DFT results

Formula & Symmetry & Theory & Calculated lowest direct bandgap [eV] \\
\hline
Ta₃VO₁₀ & Amm2 & DFT-PBE & 2.072 \\